{"formula": "Ti3AlB", "sg": "Pm-3m", "xc": "HSE06", "remark": "without LO-TO splitting", "maximum zone-center phonon frequency (no LO-TO splitting) [cm⁻¹]": 739}